Calculated properties

| Compound | Symmetry | System | Method | Remark | Result |
|---|---|---|---|---|---|
| tetragonal ordered Sn₀.₃₇₅Si₀.₆₂₅ | P4̄m2 | Sn-site Ga (Ga_Sn) (site 2 of 2), 1 in 12 | HSE06 hybrid DFT | - | theoretical largest Eg near the Fermi energy 0.610 eV; theoretical HOMO-LUMO gap 0.000 eV |
| monoclinic In₂Ga₄Te₃S₃ | Cm | free-standing 2D crystal, 1 layer | MACE-MPA-0+D3(BJ) (machine-learned potential) | - | cleavage energy Ecl 0.3 J/m2 |
| trigonal IrGe₄ | P3₁21 | Ge-site Mg (Mg_Ge) (site 2 of 3), 1 in 24 | AM05 | - | D(E) averaged from about 0.4 eV below to about 0.4 eV above EF 0.284 states/eV per atom |
| Ca₅Zn₄Ge | - | (110)-oriented film, about 10 Å thick (on the ordered crystal's own axes), with Sr for the outermost Ca | GGA-PBEsol | - | WF 2.8 eV |
| Fe2SSe | P4mm | Br substituting for S, 1 in 8 | r²SCAN+rVV10 | doubtful | volume change per atom 19.80 % |
| tetragonal ordered YIr₂Ge₁.₅Si₀.₅ | P4̄m2 | neutral Si monovacancy (V_Si), 40-atom cell | r2SCAN meta-GGA | - | D(E) averaged from about 0.4 eV below to about 0.4 eV above EF 0.474 states/eV per atom |
| orthorhombic SrAg₅Se₄ | Immm | (100) surface, 6.3 Å film | r2SCAN meta-GGA | - | D(E) averaged from about 0.2 eV below to about 0.2 eV above EF 0.227 states/eV per atom |
| orthorhombic ScRh₆Ga₅ | Cmmm | (010) surface, 19.2 Å film | HISS | - | WF 5.0 eV |
| monoclinic Fe₄RuCo₄Ni | Pm | - | GGA-PBEsol | - | theoretical Eg 0.0 eV |
| hexagonal ordered YTe₀.₅S₀.₅ | P6₃/mmc | S-site Se (Se_S), 1 in 8 | HSE06 hybrid DFT | - | ΔE_sub 0.5 eV |
| B2 PdCu | Pm-3m | Ga substituting for Cu, 12.5% Ga | WC | - | D(E) averaged from about 0.4 eV below to about 0.4 eV above EF 0.486 states/eV per atom |
| monoclinic ordered In₀.₂Al₀.₈As₀.₄Sb₀.₆ | Cm | (010) surface, 6.4 Å film | HSE12 | - | theoretical Eg 1.0 eV |
| monoclinic LaY₂Cu₂Al₇ | C2/m | neutral Cu self-interstitial (Cuᵢ), 36-atom cell, from the pure elements | HSE06 hybrid DFT | doubtful: it includes the strain energy of another functional's geometry | energy of formation 2.4 eV |
| B1 tantalum carbide | - | Ta-site Cd (Cd_Ta), 1 in 27 | HSE06 hybrid DFT | - | ΔE_sub 5.4 eV |
| monoclinic Fe₃Pt₆MnNi₂ | C2/m | - | MACE-MPA-0 (machine-learned potential) | not the ground state | K0 200 GPa |
| monoclinic ordered Sc₀.₅Al₀.₅N | Pm | neutral Al monovacancy (V_Al) (site 3 of 4), 32-atom cell | r2SCAN meta-GGA | doubtful: the cell, or its vacuum, may be too small for this result | net spin magnetisation per cell 1 μB; maximum local spin moment 0.253 μB |
| hexagonal La₂LuScO₆ | P6̄m2 | - | r²SCAN+D3(BJ)-ATM | - | theoretical largest Eg near the Fermi energy 3.646 eV; theoretical HOMO-LUMO gap 3.646 eV |
| Sc4Pd2NiZn | R-3m | - | DFT-LDA | - | D(E) averaged from about 0.4 eV below to about 0.4 eV above EF 0.777 states/eV per atom |
| rhombohedral RhCo₃Pt | R3m | (112̄0) surface, 7.8 Å film | r²SCAN+rVV10 | doubtful: it includes the strain energy of another functional's geometry | specific surface energy 2.5 J/m2 |
| hexagonal ZnMoN₂ | P6₃/mmc | (112̄0) surface, 7.2 Å film | HSE06 hybrid DFT | - | theoretical Eg 0.7 eV |
| MgY2Cu2 | P4/mbm | Lu substituting for Y, 25% Lu | r2SCAN meta-GGA | - | lattice parameter a 7.630 angstrom; cell length c 3.637 angstrom; avg. dopant–NN distance (6 neighbors) 2.858 angstrom; volume change per atom -1.740 % |
| cubic TiRhCoZn | F4̄3m | neutral Co on the Zn site (Co_Zn), 32-atom cell, from the pure elements | GGA-PBEsol | - | energy of formation 1.6 eV |
| orthorhombic ordered TiTa₀.₅Nb₀.₅C₂ | Pmmm | - | r²SCAN+SOC | - | D(E) averaged from about 0.4 eV below to about 0.4 eV above EF 0.264 states/eV per atom |
| tetragonal Co₅BSi₂ | I4/mcm | (101) surface, 5.8 Å film | GGA-PBEsol | - | WF 4.9 eV |
| tetragonal IrCoGa₂ | P4/mmm | - | r2SCAN meta-GGA | - | lattice parameter a 2.941 angstrom; cell length c 5.905 angstrom; calculated density 12.70 g/cm^3; average distance from each atom to its closest neighbor 2.521 angstrom; min. internuclear distance 2.489 angstrom |
| HfSnO4 | Pmmm | Bi substituting for Hf (site 2 of 2), 1 in 4 | r²SCAN+rVV10 | doubtful | net spin magnetisation per cell 0.495 μB; maximum local spin moment 0.087 μB |
| monoclinic GeGa₄Se₇ | Pc | neutral Ge monovacancy (V_Ge), 48-atom cell | DFT-LDA | - | theoretical largest Eg near the Fermi energy 1.063 eV; theoretical HOMO-LUMO gap 0.040 eV |
| RhIn2 | I4/mcm | - | MACE-MPA-0 (machine-learned potential) | - | elastic stiffness constant C44 39.08 GPa; Poisson's ratio νH in the Hill approximation 0.264; longitudinal wave velocity of the polycrystalline aggregate 3.759 km s⁻¹; transverse acoustic velocity vT in polycrystalline form 2.128 km s⁻¹; Debye temperature (elastic) 256.7 K |
| monoclinic ordered WS₁.₅Te₀.₅ | Cm | - | r²SCAN+D3(BJ)-ATM+SOC | - | hole eff. mass (directional harmonic avg.) 0.814 m₀ |
| monoclinic Sr₂MgPt₂Sn₃ | Cm | Sn-site Cd (Cd_Sn) (site 3 of 3), 1 in 12 | SevenNet-0 (machine-learned potential) | - | ΔE_sub 0.6 eV |
| hexagonal Sr₄Mg₃ | P6/mmm | - | GGA-PBEsol | - | D(E) averaged from about 0.4 eV below to about 0.4 eV above EF 1.107 states/eV per atom |
| orthorhombic Mg₂Rh₃Si | Cmmm | (010) surface, 19.0 Å film | r2SCAN meta-GGA | - | average distance from each atom to its closest neighbor 2.548 angstrom; distance between the top and bottom atomic planes of the slab 17.38 angstrom; min. internuclear distance 2.461 angstrom |